According to r2SCAN meta-GGA, KHfBr<sub>2</sub>Cl (space group Cmcm) (remark: doubtful: the cell and its end members may not have kept one structure) has a mixing energy relative to KHfCl<sub>3</sub> and KHfBr<sub>3</sub> in the P63/mmc structure of -3.498 meV atom⁻¹.
At the MS-B86bl level, ordered KHfBr<sub>2.5</sub>Cl<sub>0.5</sub> (space group Amm2) (remark: doubtful: it includes the strain energy of another functional's geometry) shows a mixing energy relative to KHfCl<sub>3</sub> and KHfBr<sub>3</sub> in the P63/mmc structure of -1.464 meV atom⁻¹.